Computed values

According to r²SCAN, the (21-30) surface plane of hexagonal Gd(OH)3 has a surface energy of 0.44 J/m².

According to r²SCAN, Y4RuIn3 (Im-3m) has a net moment of 0.00 μB per atom.